Calculated properties

When a near-interface interstitial H atom in the pseudomorphic Al₀.₂₅Ga₀.₇₅N-on-GaN(0001) stack (5.0 Å into the Al0.25Ga0.75N from interface 1, the Ga face, (0001), of GaN against Al0.25Ga0.75N, bonded to 1 N at charge +1, bonded to 1 Al + 2 Ga at charge -1) is calculated with TASK (remark: one site in one model; shallow levels aren't counted), the charge state with minimum formation energy at the GaN VBM is 1 e and the charge state with the lowest formation energy for EF at the CBM of GaN is -1 e.
We ran DFT (r2SCAN) on a regular As-As bond with added 2 H near the interface of Al2O3 on As-terminated In0.5Ga0.5As(001) (top interface Al₂O₃/In₀.₅Ga₀.₅As(001) with As termination, no. 1, 1.2 Å on the In₀.₅Ga₀.₅As side) (remark: one site in one model; this method missed its lab check) and found that its bond length As-H (q = +2) is 1.516 Å, its ωe of the As-H stretch, charge state +2 is 2141 1/cm, its anharmonic As-H stretch wavenumber, charge state +2 is 2058 1/cm, its harmonic ω(As-D) at charge state +2 is 1525 1/cm and its anharmonic ν(As-D), q = +2 is 1482 1/cm.
We ran ωB97X-D3(BJ) (ωB97X-V for some structures) on MoF₆ + AlI₃ → MoF₅I + AlFI₂ (gas-phase ligand exchange) and found that its ΔSTS (298 K, 1 bar, singlet, step 1 of 2, vs. separated reactants) is -162.4 J/(mol K) and its ZPE correction to the TS enthalpy relative to the isolated reactants (singlet surface, step 1 of 2) is 3.1 kJ/mol.
We ran r2SCAN ΔSCF on HSE06 geometries on an O atom (bonded to 4 Hf at 2.13 to 2.26 Å; 3.3 Å from the defect's centre; 5.1 Å into the monoclinic HfO2 from the interface) at interstitial H (charge +1; 4.8 Å into the monoclinic HfO2 from the interface) in a stack of monoclinic HfO₂(001)/amorphous SiO₂ stack (remark: atoms' shifts narrowly missed their lab check; one small model of the interface) and found that its ΔEB(O 1s) relative to the average inside defect-free monoclinic HfO₂ is 0.44 eV.
We ran rev-vdW-DF2 on r2SCAN+rVV10 geometries on single Cr atom on free-standing graphene with a six-atom vacancy (one ring removed) whose 6 edge atoms are each terminated by one F (remark: the same calculation in r2SCAN+rVV10 missed its lab check) and found that its transition-state energy for penetration relative to the free atom is -0.03 eV and its transition-state energy for passing through the sheet, relative to an adatom on the pristine sheet is 0.38 eV.
We ran HSE06 on r2SCAN geometries on an In atom (bonded to 5 O; to 6 O without the defect; 2.45 Å from the defect) at an O vacancy (charge 0; the missing O was bonded to 3 In and 1 Zn; nearest metals Zn at 1.6 Å, In at 2.0 Å, In at 2.2 Å, In at 2.4 Å and In at 3.6 Å) in amorphous In-Ga-Zn-O (In:Ga:Zn = 5:1:3) (remark: such values missed their lab check, which had only other elements; a learned potential made the glass; it may ionize in a larger cell) and found that its ¹¹⁵In quadrupolar coupling constant C_Q is 176 MHz.
When Sn₇Ir₃ in Im3̄m, No. 229 (after r2SCAN structural relaxation) is calculated with LAK + Boltzmann transport with a constant mean free path (remark: the same calculation in r2SCAN missed its lab check; its Fermi surface is small, so slight doping could change this greatly), the normal Hall coefficient at 295 K (low field, negative for n-type conduction) is 629 ×10⁻¹⁰ m³/C.
When gaseous W(NtBu)⁺ (quartet, cation of: (tert-butylimido)tungsten) is calculated with B2GP-PLYP-D3(BJ)//ωB97X-D3(BJ) (remark: the doublet is spin-contaminated, so the true gap may differ much), the ΔEel(quartet → doublet) is 0.36 eV.